| Formula | Symmetry | Case | Functional | Remark | Result |
|---|---|---|---|---|---|
| MoPt2 | Immm, orthorhombic | lattice parameters a < b < c | PBEsol + Boltzmann transport with electron-phonon scattering | the same calculation in r2SCAN missed its lab check; the lattice has imaginary phonons at 295 K in one or more functionals | a-axis phonon-limited resistivity at 295 K 8.66 μΩ-cm; b-axis phonon-limited resistivity at 295 K 16.6 μΩ-cm; c-axis phonon-limited resistivity at 295 K 24.2 μΩ-cm; electron-phonon resistivity ρe-ph at 295 K (inverse of the orientationally averaged conductivity) 13.8 μΩ-cm; EMFP at 295 K (ρλ product / phonon-limited resistivity) 6.06 nm |
| β-MoB | - | - | RPBE + Boltzmann transport | the same calculation in r2SCAN missed its lab check | a-axis phonon-limited resistivity at 295 K 17.3 μΩ-cm; b-axis phonon-limited resistivity at 295 K 13.7 μΩ-cm; c-axis phonon-limited resistivity at 295 K 11.7 μΩ-cm; phonon-limited electrical resistivity at 295 K, averaged over directions 13.9 μΩ-cm |
| CrB-type TaB | - | - | r²SCAN + SOC + Boltzmann transport | the same calculation in r2SCAN missed its lab check | a-axis phonon-limited resistivity at 295 K 14.3 μΩ-cm; b-axis phonon-limited resistivity at 295 K 9.67 μΩ-cm; c-axis phonon-limited resistivity at 295 K 9.69 μΩ-cm; phonon-limited electrical resistivity at 295 K, averaged over directions 10.8 μΩ-cm |
| B2 RuGa | - | - | RPBE + Boltzmann transport with electron-phonon scattering | the same calculation in r2SCAN missed its lab check | phonon contribution to the electrical resistivity at 295 K 13.2 μΩ-cm; EMFP at 295 K (ρλ product / phonon-limited resistivity) 4.47 nm |
| NiPdGe | P4/nmm | - | r²SCAN + Boltzmann transport with electron-phonon scattering | this method missed its lab check | a-axis phonon-limited resistivity at 295 K 11.2 μΩ-cm; c-axis phonon-limited resistivity at 295 K 12.0 μΩ-cm; electron-phonon resistivity ρe-ph at 295 K (inverse of the orientationally averaged conductivity) 11.5 μΩ-cm; EMFP at 295 K (ρλ product / phonon-limited resistivity) 23.7 nm |
| L12 MgAg3 | - | - | PBEsol + Boltzmann transport with electron-phonon scattering | the same calculation in r2SCAN missed its lab check | phonon contribution to the electrical resistivity at 295 K 2.95 μΩ-cm; EMFP at 295 K (ρλ product / phonon-limited resistivity) 29.0 nm |
| L21 Cu2ZrAl | - | - | r²SCAN + Boltzmann transport | this method missed its lab check | phonon contribution to the electrical resistivity at 295 K 16.9 μΩ-cm; phonon contribution to the electrical resistivity at 373 K 21.6 μΩ-cm; phonon contribution to the electrical resistivity at 673 K 39.2 μΩ-cm |
| CsCl-type YTl | Pm-3m | - | PBEsol + Boltzmann transport with electron-phonon scattering | the same calculation in r2SCAN missed its lab check | phonon contribution to the electrical resistivity at 295 K 35.3 μΩ-cm; EMFP at 295 K (ρλ product / phonon-limited resistivity) 5.55 nm |
| HfCo2Si2 | I4/mmm | - | r²SCAN + SOC + Boltzmann transport | the same calculation in r2SCAN missed its lab check | a-axis phonon-limited resistivity at 295 K 18.5 μΩ-cm; c-axis phonon-limited resistivity at 295 K 7.64 μΩ-cm; phonon-limited electrical resistivity at 295 K, averaged over directions 12.6 μΩ-cm |
| YAu2 | I4/mmm | - | r²SCAN + Boltzmann transport with electron-phonon scattering | this method missed its lab check | a-axis phonon-limited resistivity at 295 K 12.1 μΩ-cm; c-axis phonon-limited resistivity at 295 K 8.88 μΩ-cm; electron-phonon resistivity ρe-ph at 295 K (inverse of the orientationally averaged conductivity) 10.8 μΩ-cm; EMFP at 295 K (ρλ product / phonon-limited resistivity) 14.7 nm |
| LiPd2Sn | Fm-3m, cubic | - | r²SCAN + Boltzmann transport with electron-phonon scattering | this method missed its lab check; the lattice has imaginary phonons at 295 K in one or more functionals; the phonons aren't converged | phonon contribution to the electrical resistivity at 295 K 9.05 μΩ-cm; EMFP at 295 K (ρλ product / phonon-limited resistivity) 9.15 nm |
| AuIn2 | Fm-3m, cubic | - | RPBE + Boltzmann transport | the same calculation in r2SCAN missed its lab check | phonon contribution to the electrical resistivity at 295 K 9.77 μΩ-cm; phonon contribution to the electrical resistivity at 373 K 12.4 μΩ-cm; phonon contribution to the electrical resistivity at 673 K 22.5 μΩ-cm |
| rock-salt LaTe | - | - | r²SCAN + Boltzmann transport with electron-phonon scattering | this method missed its lab check; without dispersion, so weakly bound layers or chains may lie too far apart | phonon contribution to the electrical resistivity at 295 K 28.6 μΩ-cm; EMFP at 295 K (ρλ product / phonon-limited resistivity) 4.93 nm |
| cubic SnP | - | - | PBEsol + Boltzmann transport with electron-phonon scattering | the same calculation in r2SCAN missed its lab check | phonon contribution to the electrical resistivity at 295 K 6.89 μΩ-cm; EMFP at 295 K (ρλ product / phonon-limited resistivity) 12.9 nm |
| LiRuGa2 | Fm-3m, cubic | - | RPBE + Boltzmann transport | the same calculation in r2SCAN missed its lab check | phonon contribution to the electrical resistivity at 295 K 20.7 μΩ-cm; phonon contribution to the electrical resistivity at 373 K 26.4 μΩ-cm; phonon contribution to the electrical resistivity at 673 K 48.3 μΩ-cm |
| L12 Zr3Al | - | - | r²SCAN + SOC + Boltzmann transport | the same calculation in r2SCAN missed its lab check | phonon contribution to the electrical resistivity at 295 K 36.1 μΩ-cm; phonon contribution to the electrical resistivity at 373 K 46.4 μΩ-cm; phonon contribution to the electrical resistivity at 673 K 86.4 μΩ-cm |
| hexagonal close-packed Zn | - | - | r²SCAN + Boltzmann transport | - | a-axis phonon-limited resistivity at 295 K 6.58 μΩ-cm; c-axis phonon-limited resistivity at 295 K 8.41 μΩ-cm; phonon-limited electrical resistivity at 295 K, averaged over directions 7.09 μΩ-cm |
| RhSn | P213 | - | r²SCAN + Boltzmann transport with electron-phonon scattering | this method missed its lab check | phonon contribution to the electrical resistivity at 295 K 47.1 μΩ-cm; EMFP at 295 K (ρλ product / phonon-limited resistivity) 9.90 nm |
| CaF2-type PtAl2 | - | - | r²SCAN + Boltzmann transport with electron-phonon scattering | this method missed its lab check | phonon contribution to the electrical resistivity at 295 K 6.75 μΩ-cm; EMFP at 295 K (ρλ product / phonon-limited resistivity) 12.1 nm |
| rock-salt YSb | Fm-3m, cubic | - | r²SCAN + Boltzmann transport with electron-phonon scattering | this method missed its lab check; without dispersion, so weakly bound layers or chains may lie too far apart | phonon contribution to the electrical resistivity at 295 K 25.4 μΩ-cm; EMFP at 295 K (ρλ product / phonon-limited resistivity) 30.6 nm |
| CsCl-type LiAg | - | - | r²SCAN + Boltzmann transport with electron-phonon scattering | this method missed its lab check | phonon contribution to the electrical resistivity at 295 K 7.54 μΩ-cm; EMFP at 295 K (ρλ product / phonon-limited resistivity) 12.9 nm |
| YAu2Si2 | I4/mmm, tetragonal | - | PBEsol + Boltzmann transport | the same calculation in r2SCAN missed its lab check | a-axis phonon-limited resistivity at 295 K 17.3 μΩ-cm; c-axis phonon-limited resistivity at 295 K 15.5 μΩ-cm; phonon-limited electrical resistivity at 295 K, averaged over directions 16.7 μΩ-cm |
| RuAl2 | I4/mmm, tetragonal | - | RPBE + Boltzmann transport with electron-phonon scattering | the same calculation in r2SCAN missed its lab check; it has a gap, or nearly one, in some functional, so may be no metal | a-axis phonon-limited resistivity at 295 K 60.5 μΩ-cm; c-axis phonon-limited resistivity at 295 K 30.2 μΩ-cm; electron-phonon resistivity ρe-ph at 295 K (inverse of the orientationally averaged conductivity) 45.4 μΩ-cm; EMFP at 295 K (ρλ product / phonon-limited resistivity) 33.4 nm |
| hexagonal NbSi2 | - | - | RPBE + Boltzmann transport | the same calculation in r2SCAN missed its lab check | a-axis phonon-limited resistivity at 295 K 44.0 μΩ-cm; c-axis phonon-limited resistivity at 295 K 24.1 μΩ-cm; phonon-limited electrical resistivity at 295 K, averaged over directions 34.5 μΩ-cm |